Simulation summary

amorphous Al80Ca20 oxynitride with 41% N
functional: r2SCAN+rVV10
remark: a learned potential made the glass
mean Z*_Al: 2.55 e
mean Z*_Ca: 2.39 e
mean Z*_N: -2.35 e
mean Z*_O: -2.05 e

melt-quenched amorphous Se-Te-Ge-Sb (25 at.% Te, 23 at.% Ge and 23 at.% Sb, balance Se)
functional: r2SCAN+rVV10
remark: a learned potential made the glass
mean Z*_Ge: 2.16 e
mean Z*_Sb: 2.61 e
mean Z*_Se: -2.25 e
mean Z*_Te: -1.90 e

melt-quenched amorphous Al33.7Si5.1B3.4O42.3N15.6
functional: r2SCAN+rVV10
remark: a learned potential made the glass
mean Z*_Al: 2.74 e
mean Z*_B: 2.02 e
mean Z*_N: -2.19 e
mean Z*_O: -1.91 e
mean Z*_Si: 3.05 e

melt-quenched amorphous Si26.1Mg15.3O41N17.6
functional: r2SCAN+rVV10
remark: a learned potential made the glass
mean Z*_Mg: 2.07 e
mean Z*_N: -2.15 e
mean Z*_O: -1.82 e
mean Z*_Si: 3.08 e

melt-quenched amorphous Al-La-Ti-O (cation ratio Al:La:Ti = 79:16:5)
functional: r2SCAN+rVV10
remark: a learned potential made the glass
mean Z*_Al: 2.80 e
mean Z*_La: 4.01 e
mean Z*_O: -2.00 e
mean Z*_Ti: 4.03 e

melt-quenched amorphous (Al0.77Y0.23)2O3
functional: r2SCAN+rVV10
remark: a learned potential made the glass
mean Z*_Al: 2.74 e
mean Z*_O: -1.95 e
mean Z*_Y: 3.60 e

melt-quenched amorphous Ta-Y-Zr-O (cation ratio Ta:Y:Zr = 80:14:6)
functional: r2SCAN+rVV10
remark: a learned potential made the glass
mean Z*_O: -2.41 e
mean Z*_Ta: 5.87 e
mean Z*_Y: 4.25 e
mean Z*_Zr: 5.37 e

amorphous Zr67Hf25Si8 oxide
functional: r2SCAN+rVV10
remark: a learned potential made the glass
mean Z*_Hf: 5.15 e
mean Z*_O: -2.51 e
mean Z*_Si: 3.66 e
mean Z*_Zr: 5.13 e

melt-quenched amorphous Ti-Nb-Bi-O (cation ratio Ti:Nb:Bi = 69:19:12)
functional: r2SCAN+rVV10
remark: a learned potential made the glass
mean Z*_Bi: 4.75 e
mean Z*_Nb: 6.29 e
mean Z*_O: -2.66 e
mean Z*_Ti: 5.29 e

melt-quenched amorphous Se-Te-In-Ge (16 at.% Te, 13 at.% In and 10 at.% Ge, balance Se)
functional: r2SCAN+rVV10
remark: a learned potential made the glass
mean Z*_Ge: 2.48 e
mean Z*_In: 2.99 e
mean Z*_Se: -1.25 e
mean Z*_Te: 0.82 e

melt-quenched amorphous Hf24.6La13.9O44.3N17.2
functional: r2SCAN+rVV10
remark: a learned potential made the glass
mean Z*_Hf: 4.62 e
mean Z*_La: 4.25 e
mean Z*_N: -3.21 e
mean Z*_O: -2.66 e

amorphous Al32P23Si23B22 oxide
functional: r2SCAN+rVV10
remark: a learned potential made the glass
mean Z*_Al: 2.78 e
mean Z*_B: 2.19 e
mean Z*_O: -1.58 e
mean Z*_P: 3.52 e
mean Z*_Si: 3.23 e

amorphous Sn71Ga15In14 oxide
functional: r2SCAN+rVV10
remark: a learned potential made the glass
mean Z*_Ga: 3.08 e
mean Z*_In: 3.39 e
mean Z*_O: -2.08 e
mean Z*_Sn: 4.10 e

melt-quenched amorphous In-Al-Si-O (cation ratio In:Al:Si = 59:33:8)
functional: r2SCAN+rVV10
remark: a learned potential made the glass
mean Z*_Al: 2.84 e
mean Z*_In: 3.23 e
mean Z*_O: -2.01 e
mean Z*_Si: 3.25 e

melt-quenched amorphous Se-As-Sb-In (29 at.% As, 10 at.% Sb and 9 at.% In, balance Se)
functional: r2SCAN+rVV10
remark: a learned potential made the glass
mean Z*_As: 1.11 e
mean Z*_In: 3.19 e
mean Z*_Sb: 2.89 e
mean Z*_Se: -1.74 e

melt-quenched amorphous Ta-Nb-Al-O (cation ratio Ta:Nb:Al = 68:18:14)
functional: r2SCAN+rVV10
remark: a learned potential made the glass
mean Z*_Al: 3.38 e
mean Z*_Nb: 5.96 e
mean Z*_O: -2.45 e
mean Z*_Ta: 6.18 e

melt-quenched amorphous Hf-Al-Zr-Ta-O (cation ratio Hf:Al:Zr:Ta = 60:16:16:8)
functional: r2SCAN+rVV10
remark: a learned potential made the glass
mean Z*_Al: 3.10 e
mean Z*_Hf: 4.98 e
mean Z*_O: -2.43 e
mean Z*_Ta: 5.92 e
mean Z*_Zr: 5.03 e

melt-quenched amorphous Si-Mg-O (cation ratio Si:Mg = 59:41)
functional: r2SCAN+rVV10
remark: a learned potential made the glass
mean Z*_Mg: 2.05 e
mean Z*_O: -1.67 e
mean Z*_Si: 3.09 e

melt-quenched amorphous Hf27.8Al6.8La3O46.8N15.6
functional: r2SCAN+rVV10
remark: a learned potential made the glass
mean Z*_Al: 2.94 e
mean Z*_Hf: 4.75 e
mean Z*_La: 4.36 e
mean Z*_N: -3.06 e
mean Z*_O: -2.50 e

melt-quenched amorphous Si22.3Y16.3B2O33.8N25.5
functional: r2SCAN+rVV10
remark: a learned potential made the glass
mean Z*_B: 1.94 e
mean Z*_N: -2.46 e
mean Z*_O: -2.11 e
mean Z*_Si: 3.15 e
mean Z*_Y: 3.68 e

melt-quenched amorphous Si-Al-B-Mg-O (cation ratio Si:Al:B:Mg = 49:17:17:17)
functional: r2SCAN+rVV10
remark: a learned potential made the glass
mean Z*_Al: 2.75 e
mean Z*_B: 2.14 e
mean Z*_Mg: 2.03 e
mean Z*_O: -1.64 e
mean Z*_Si: 3.15 e

melt-quenched amorphous S-Sb-Si (21 at.% Sb and 18 at.% Si, balance S)
functional: r2SCAN+rVV10
remark: a learned potential made the glass
mean Z*_S: -1.51 e
mean Z*_Sb: 2.22 e
mean Z*_Si: 2.54 e

melt-quenched amorphous Ta-Ti-Nb-O (cation ratio Ta:Ti:Nb = 77:16:7)
functional: r2SCAN+rVV10
remark: a learned potential made the glass
mean Z*_Nb: 6.05 e
mean Z*_O: -2.56 e
mean Z*_Ta: 6.43 e
mean Z*_Ti: 5.22 e

melt-quenched amorphous Si26.2Sr16.1O36.4N21.4
functional: r2SCAN+rVV10
remark: a learned potential made the glass
mean Z*_N: -2.24 e
mean Z*_O: -1.94 e
mean Z*_Si: 3.02 e
mean Z*_Sr: 2.47 e